crystal & symmetry & case & method & result \\
\hline
ε-dititanium nitride(001) surface & - & film thickness 4.6 Å & PBE & mean distance to the nearest neighbour 1.965 Å; distance between the film's outermost nuclei 3.098 Å; shortest distance between two atoms 1.910 Å \\
aluminum trichloride & C2/m, no. 12 & isolated sheet, 1 layer thick & PBE+D3(BJ) & mean distance to the nearest neighbour 2.334 Å; height between the outermost atoms 2.671 Å; lattice constant a 5.950 Å \\